Simulation summary

formula	symmetry	case	method	result
NbCdI4	C2/m	-	HSE06+D3(BJ)	V/N 31.1 Å³ per atom
CaBaF$_{2}$Br$_{2}$	P4mm	-	DFT (PBEsol)	computed minimum direct band gap 4.344 eV
TlAuBr$_{4}$	C2/m	(010) in-plane biaxial strain of -0.75%	DFT (LDA)	V/N 29.1 Å³ per atom
distrontium copper trioxide (Sr$_{2}$CuO$_{3}$)	Immm	-	hybrid DFT (HSE06)	density of states N(E) averaged over approximately E$_{F}$ ± 0.2 eV 0.088 states/eV per atom
ZrNbN2	P-6	-	hybrid DFT (HSE06)	density of states N(E) averaged over approximately E$_{F}$ ± 0.4 eV 0.320 states/eV per atom
Cd$_{3}$ZnS$_{2}$Te$_{2}$	Fmm2	-	DFT (r2SCAN)	wavenumber of the lowest-lying optical phonon at the Brillouin zone centre (negative if imaginary) 46.31 cm-1
CdBeGe$_{2}$P$_{4}$	I-4	-	DFT (PBEsol)	wavenumber of the lowest-lying optical phonon at the Brillouin zone centre (negative if imaginary) 88.71 cm-1
Ca2Ag3	Immm	-	DFT (r2SCAN)	computed band gap 0.00 eV